Computed values

| compound | space group | case | functional | remark | total spin magnetic moment of the cell [Bohr magnetons] | largest atomic spin magnetic moment [Bohr magnetons] |
|---|---|---|---|---|---|---|
| 3C-SiC | F-43m | neutral Li interstitial, 54-atom cell | PBE | doubtful | 0.249 | 0.001 |
| Na6Cl5Br | No. 10 | neutral V_Na center (site 3 of 4), 24-atom supercell | PBE | - | 1.001 | 0.175 |
| Mg3ZnO4 | P4/mmm | N substituting for O (site 3 of 3), under +1.6% of biaxial strain in the (001) plane, 1 in 16 | PBE | doubtful: the moment doesn't fit the electron count, so bands are partly filled on this k-mesh | 0.630 | 0.096 |
| In2GaSb3 | No. 119 | Cd_Ga center, 1-in-5 replacement | PBEsol | doubtful | 0.000 | 0.000 |
| willemite-II Si3N4 | I-43d | O substituting for N, 6.25% O | HSE06 | doubtful | 0.000 | 0.000 |
| B2AsSb | No. 160 | neutral V_Sb center, 28-atom supercell | PBEsol | - | 0.999 | 0.299 |
| WMo3Se4Te4 | Pm | As substituting for Te (site 4 of 4), 12.5% As | rev-vdW-DF2 | doubtful | 0.294 | 0.044 |
| CaCdF4 | P4/mmm | Y substituting for Cd, 1 in 4 | PBE | doubtful | 0.239 | 0.072 |
| ordered In0.5Ga0.5AlO3 | No. 8 | neutral V_Al center (6-fold site), 30-atom supercell | PBEsol | - | 2.999 | 0.543 |
| ordered Y2Se0.5S0.5Te2 | No. 44 | Bi_Te center (site 1 of 2), 1-in-12 replacement | PBE | doubtful: the moment doesn't fit the electron count, so bands are partly filled on this k-mesh | 0.779 | 0.317 |
| ordered BeSe0.75S0.25 | No. 215 | neutral V_Be center, 64-atom supercell | LDA | doubtful: the moment doesn't fit the electron count, so bands are partly filled on this k-mesh | 1.259 | 0.156 |
| InAl2N3 | No. 8 | neutral V_N center (site 3 of 6), 36-atom supercell | LDA | doubtful | 0.342 | 0.030 |